Computed values

| compound | space group | functional | remark | enthalpy of mixing ΔH_mix from the Cmmm end members SrMg2AsP and CaMg2AsP [meV/atom] |
|---|---|---|---|---|
| SrCaMg4As2P2 | Cmmm, No. 65 | TPSS | doubtful: the cell and its end members may not have kept one structure | 1.630 |